Calculated properties

Ti2WCu4Al in P21/m, (010) surface, 5.0 Å film
functional: r2SCAN
remark: doubtful: the average over energy may be far from the value at the Fermi level itself, and can even change the other way
density of states within about 0.2 eV of the Fermi level: 0.690 states/eV per atom

CaLaNi₄Ge₂(11-20) surface in P-6m2, thickness t = 4.1 Å
functional: HSEsol
density of states within about 0.2 eV of the Fermi level: 0.562 states/eV per atom

MgMnBr6 in P-1
functional: r2SCAN
hole mass (harmonic mean over directions): 0.763 m_e
largest spin moment on one atom: 3.336 μB

Bi₃Sb₉Se₁₀Cl₂Te₆ in P1, distant dopant pair
functional: r2SCAN+D3(BJ)-ATM
remark: doubtful: the cells may differ in a second way, such as a distortion that only some of them made, so their differences needn't come from the stated change
interaction energy of the pair (negative for attraction): -0.334 eV

PbCd3Se2Te2 in Cm, As substituting for Te (next to 4 Cd), 1 in 8
functional: r2SCAN
substitution energy: 1.57 eV

Cd₃Hg₂S₂Te₃(11-20) surface in R3m, thickness t = 8.8 Å
functional: r2SCAN
surface energy: 0.18 J/m²

Ir₂Pt(100) surface in I4/mmm, thickness t = 9.6 Å
functional: PET-MAD-S 1.6 (machine-learned potential)
surface energy: 2.62 J/m²

HfZr3N4 in P-6m2, Pb substituting for Hf, 1 in 4
functional: r2SCAN
lattice constant a: 3.205 Å
lattice constant c: 11.03 Å
mean distance from the doped site to its 6 nearest neighbours: 2.480 Å
change in volume per atom: 2.697 %

bowieite (rhodium(III) sulfide)
functional: HISS
computed band gap: 1.59 eV
experiment: band gap = 0.8 eV (orthorhombic, thermal gap)

rhombohedral bismuth selenide, substitutional Re impurity at the Bi site, substituted fraction x = 1/14
functional: rVV10
remark: doubtful: the moment doesn't fit the electron count, so bands are partly filled on this k-mesh
net spin moment of the cell: 2.222 μB
largest spin moment on one atom: 1.447 μB

Zr₈Sn in I4/mmm
functional: LDA
remark: doubtful: it includes the strain energy of another functional's geometry
formation energy: -0.16 eV per atom

ZnCdAc₄O₈ in Cmmm
functional: MACE-MPA-0 (machine-learned potential)
highest zone-centre vibration of the computed cell: 664.0 cm⁻¹

TiNiCu₂ in P4/nmm
functional: r2SCAN
density of states within about 0.2 eV of the Fermi level: 0.440 states/eV per atom

MoMn₂Al(110) surface in Fm-3m, thickness t = 4.1 Å
functional: PBEsol+SOC
remark: doubtful
net magnetic moment: 1.30 μB per atom

Sc₆Zn₅Sn(010) surface in Cmmm, thickness t = 21.3 Å
functional: LDA
density of states within about 0.2 eV of the Fermi level: 1.017 states/eV per atom

InGa₄Al₂N₇ in Cm, neutral Ga on the Al site (site 1 of 2), 42-atom supercell
functional: HSE06
computed widest gap near the Fermi level: 2.208 eV
computed gap between filled and empty levels: 2.208 eV

Ta4CoAl in P4/mcc
functional: HSE06
density of states within about 0.4 eV of the Fermi level: 0.594 states/eV per atom

Mg₃Hg₂Se₅(100) surface in I-4m2, thickness t = 4.3 Å
functional: HISS
computed band gap: 2.66 eV

BaCdOS in P6₃mc
functional: SevenNet-0 (machine-learned potential)
elastic constant C44: 20.61 GPa
Poisson's ratio (Hill average): 0.346
longitudinal speed of sound in a polycrystal: 3.913 km/s
transverse speed of sound in a polycrystal: 1.898 km/s
elastic Debye temperature: 217.4 K

Hf₂IrSi₂ in P4/mbm
functional: PET-MAD-S 1.6 (machine-learned potential)
volume: 16.1 Å³ per atom

In₂Al₃N₅ in C2, substitutional Zn impurity at the Al site (site 1 of 2), substituted fraction x = 1/9
functional: r2SCAN
lattice constant a: 10.31 Å
lattice constant b: 4.654 Å
lattice constant c: 7.292 Å
mean distance from the doped site to its 4 nearest neighbours: 2.022 Å
change in volume per atom: 1.010 %

BeCu2SiTe4 in I-42m, Zn substituting for Cu, 1 in 8
functional: r2SCAN+rVV10
substitution energy: 0.17 eV

RuIr₅(100) surface in Cmmm, thickness t = 3.8 Å
functional: r2SCAN+SOC
remark: doubtful: it includes the strain energy of another functional's geometry
surface energy: 3.14 J/m²

Ca₂Au₂PSb(11-20) surface in P3m1, thickness t = 4.4 Å
functional: HSE06
computed smallest direct gap: 1.145 eV

Pd₂Te, (001) slab, thickness ≈ 12 Å
functional: PBEsol
lattice constant a: 3.547 Å
mean distance to the nearest neighbour: 2.691 Å
height between the outermost atoms: 10.60 Å

chalcopyrite copper gallium sulfide in I-42d, substitutional Rh impurity at the Cu site, substituted fraction x = 1/8
functional: PBEsol
remark: doubtful: the moment doesn't fit the electron count, so bands are partly filled on this k-mesh
net spin moment of the cell: 1.185 μB
largest spin moment on one atom: 0.536 μB

Y2BiO2 in I4/mmm, In substituting for Y, 1 in 10
functional: HSE06
density of states within about 0.4 eV of the Fermi level: 0.115 states/eV per atom

marcasite-type ruthenium dinitride, substitutional Mo impurity at the Ru site, substituted fraction x = 1/8
functional: PBEsol
density of states within about 0.4 eV of the Fermi level: 0.386 states/eV per atom

α-gallium oxide(0001) surface, thickness t = 9.0 Å
functional: r2SCAN
mean distance to the nearest neighbour: 1.878 Å
distance between the film's outermost nuclei: 6.955 Å
shortest distance between two atoms: 1.779 Å

BaCa₃La₂Nb₂O₁₂ in Pm
functional: SevenNet-0+D3(BJ) (machine-learned potential)
highest zone-centre vibration of the computed cell: 736.2 cm⁻¹

TaNb₄Fe in C2/m
functional: PBEsol
energy of mixing from Ta5Fe and Nb5Fe in the C2/m structure: 14.78 meV/atom
Poisson's ratio (Hill average): 0.363
longitudinal speed of sound in a polycrystal: 5.194 km/s
transverse speed of sound in a polycrystal: 2.407 km/s
elastic Debye temperature: 318.3 K

rutile vanadium dioxide
functional: PBEsol
density of states within about 0.2 eV of the Fermi level: 0.502 states/eV per atom
spin polarisation near the Fermi level: 81.84 %
largest spin moment on one atom: 0.860 μB